Calculated properties

wolframite-type ferrous molybdate (001) surface [P2/c, #13], 7.3 Å slab
functional: HSE06
net moment: 0.67 μB per atom

RuSrTeO<sub>6</sub> [P312, #149]
functional: GGA-PBEsol
net moment: 0.22 μB per atom

Ti<sub>2</sub>WS<sub>6</sub> [P-31m, #162]
functional: r²SCAN
net moment: 0.19 μB per atom

RhRb<sub>2</sub>F<sub>6</sub> (11-20) surface [P-3m1, #164], 8.8 Å slab
functional: r²SCAN
net moment: 0.11 μB per atom

PbCoIrO<sub>6</sub> [P-31m, #162]
functional: r²SCAN
remark: doubtful
net moment: 0.06 μB per atom

FeTaTe<sub>2</sub> [P3m1, #156], two-dimensional structure, 3L
functional: optB86b-vdW
net moment: 0.20 μB per atom

IrFe<sub>2</sub> [C2/m, #12]
functional: LDA
net moment: 1.80 μB per atom

double perovskite CoFeLa<sub>2</sub>O<sub>6</sub> [R-3, #148]
functional: MS1
net moment: 0.50 μB per atom